Simulation summary

compound	method	remark	distance to the nearest Zn atom (at the step's foot) [Å]	Bader charge (at the step's foot) [e]	magnitude of its Hirshfeld spin moment (at the step's foot) [μB]
isolated Fe atom adsorbed at the B-type ledge of Zn(0001) (triangular microfacet geometry)	r2SCAN+rVV10	a lower site may have been missed; the adatom is metastable, as it's lower once it enters or rearranges the surface	2.41	0.23	3.08